Calculated properties

[DFT (r2SCAN)] cubic K2SiF6 [Fm-3m, #225]: average electron effective mass = 0.56 m_e
[PET-OMat-S (machine-learned potential)] TiSi2C3 [I-4m2, #119], (001) biaxial strain, ε = +2%: average volume per atom = 11.7 Å^3/atom
[PBEsol on HSE06 bands + SOC] rock-salt SrTe [Fm-3m, #225], (111) biaxial strain, ε = +3.6%: μ_n (directional avg., T = 300 K) = 60.65 cm²/(V s), average electron mobility in the strained plane at 300 K = 60.52 cm²/(V s), 300 K electron mobility, perpendicular to the plane of strain = 60.91 cm²/(V s), directionally averaged hole mobility at 300 K = 60.83 cm²/(V s), hole mobility at 300 K averaged over directions in the strained plane = 51.51 cm²/(V s), μ_p normal to the strained plane at 300 K = 79.47 cm²/(V s)
[DFT (r2SCAN)] AuAlGa [F-43m], 1 + 1 superlattice: electron-phonon interaction constant lambda = 0.442, electron mean free path at 300 K = 14.38 nm